Simulation summary

Q: What does PBEsol give for ordered Ba0.5Sr0.5O2 (Pmmm) (remark: doubtful: two programs disagree under PBEsol)?
A: The mixing enthalpy with respect to Immm SrO2 and Immm BaO2 is 29.51 meV atom⁻¹.

Q: What does r²SCAN give for BaSr3O8 (Fmmm)?
A: The mixing enthalpy with respect to Immm SrO2 and Immm BaO2 is 8.336 meV atom⁻¹.